Ta2WVP4 [P3m1] | GGA-PBEsol | formation energy -0.86 eV/atom
ordered AlP0.5Sb0.5 [R3m, #160], +2% biaxial strain in the (0001) plane, other dimensions held | r2SCAN+rVV10 | energy relative to the unstrained cell 9.817 meV/atom | mean in-plane stress, positive in tension 3.096 GPa
HfMo [Cmmm, #65] | GGA-PBEsol | volume 17.7 Å³/atom
NbVAsP [Imm2, #44] | GGA-PBE | volume 15.7 Å³/atom
In4TeSe2S [Fmm2], -3% biaxial strain in the (001) plane, other dimensions held | PET-OMAD-S (machine-learned potential) | energy relative to the unstrained cell 12.55 meV/atom | mean in-plane stress, positive in tension -2.693 GPa
Cd6ZnS7 [I-4m2] | GGA-PBE | mean electron effective mass 0.15 m_e
InB3N3As [Pmm2, #25] | r2SCAN+D3(BJ) (remark: doubtful) | hole mass (harmonic mean over directions) 0.539 m_e
CrVO4-type ferric orthophosphate, +2% biaxial strain in the (001) plane | GGA-PBE | net magnetic moment 0.81 μB/atom
TiNbGe4 [F222, #22], at 20 GPa | SCAN | volume 14.2 Å³/atom
ordered Na0.5Li0.5Te0.25Se0.75 [P3m1, #156] | GGA-PBE | volume 24.3 Å³/atom
cubic vanadium(III) nitride | GGA-PBEsol | density of states within about 0.2 eV of the Fermi level 0.853 states/eV per atom | mean Fermi velocity 4.432 10⁵ m/s
Pb2Cd2SeTe3 [Pmmm] | GGA-PBE (remark: doubtful) | density of states within about 0.2 eV of the Fermi level 0.212 states/eV per atom
ordered Sn0.25Ge0.75O2 [Cmmm, #65], -1.2% uniaxial strain along [010] | PET-OMat-S (machine-learned potential) | volume 10.4 Å³/atom
TaGe2 (tantalum digermanide) [I4/mmm, #139], +3% uniaxial strain along [100] | PET-OMat-S (machine-learned potential) (remark: without LO-TO splitting) | highest zone-center phonon frequency 207 cm-1
TaVS2Se2, nanosheet | GGA-PBEsol | net magnetic moment 0.17 μB/atom
Pt4Ni2Ge3 [Amm2, #38] | PET-OMat-S (machine-learned potential) | formation energy -0.31 eV/atom